compound & symmetry & method & result \\
\hline
MnMoP & Pnma, #62 & DFT-r2SCAN & enthalpy of formation -0.50 eV per atom \\
Ni₂Y₃Ge₃ & Cmcm, #63 & DFT-r2SCAN & mass per unit volume 6.58 g/cm^3; energy relative to competing phases -8 meV per atom; cohesion energy 5.04 eV per atom; DOS at the Fermi level 0.30 per eV per atom \\
L12 Ir₃Ti & Pm3̄m, #221 & DFT-PBEsol & net spin moment 0.00 Bohr magnetons per atom \\
Re₂MoB₄C & P3m1, #156 & DFT-r2SCAN & mass per unit volume 11.56 g/cm^3; energy relative to competing phases 60 meV per atom; cohesion energy 6.97 eV per atom; DOS at the Fermi level 0.23 per eV per atom \\